DFT results

PBE+D3(BJ) predicts that WMoTe4 (P21/m, no. 11) has a distance from molybdenum to the closest atom in its first coordination shell of 2.701 Å and a first-shell Mo bond distance (max.) of 2.872 Å. PBEsol gives WMoGe2Si2 (C2/m, no. 12) a distance from molybdenum to the closest atom in its first coordination shell of 2.660 Å and a first-shell Mo bond distance (max.) of 2.679 Å.